Simulation summary

anti-K2NiF4-type K4OBr2(100) surface, 12.8-Å-thick slab by r2SCAN => E_vac − E_VBM 2.55 eV
HgTlCl, (100) film, about 9 Å thick (on the ordered crystal's own axes), with F for the outermost Cl by HSE06 => E_vac − E_VBM 4.78 eV
K2Pd3Te4(001) surface [Fmmm], 13.5-Å-thick slab by PBEsol => E_vac − E_VBM 3.48 eV
RbHS(010) surface [P21/m], 20.2-Å-thick slab by PBEsol+D3(BJ) => E_vac − E_VBM 4.47 eV
SrCuInSe3(010) surface [P21/m], 8.1-Å-thick slab by HSE06 => E_vac − E_VBM 5.73 eV
Ag2HgSI2 [Cmc21], (100) surface, 6.8 Å film by PBEsol => E_vac − E_VBM 5.75 eV
CaY2Se4(110) surface [Imma], 14.5-Å-thick slab by MS1 => E_vac − E_VBM 5.37 eV
BaCoF6(11-20) surface [R-3m], 10.9-Å-thick slab by MS0 => E_vac − E_VBM 8.64 eV
ordered Cd0.5Hg0.5S(110) surface [I-42d], 8.3-Å-thick slab by r2SCAN+SOC => E_vac − E_VBM 5.98 eV
Ca2Zr3O8(100) surface [C2/m], 10.5-Å-thick slab by SG4 => E_vac − E_VBM 4.20 eV
MgCd2STe2 [P3m1], (11-20) surface, 11.0 Å film by PBEsol => E_vac − E_VBM 5.57 eV
LaPtSbO6 [P312], (11-20) surface, 10.5 Å film by PBEsol => E_vac − E_VBM 5.94 eV
CdCl2, point defect V_Cl^× in a sheet, 36-atom supercell by HSE06 (remark: doubtful) => E_vac − E_VBM 5.87 eV
W2SnS4Se2, 2D sheet by PBEsol (remark: doubtful) => E_vac − E_VBM 5.42 eV
MgBeZnTe3(11-20) surface [P3m1], 10.6-Å-thick slab by PBEsol => E_vac − E_VBM 5.39 eV
Ba2OHI, (100)-oriented slab, around 12 Å in thickness, indices relative to the ordered structure's axes, outermost Ba exchanged for Ca by WC => E_vac − E_VBM 5.01 eV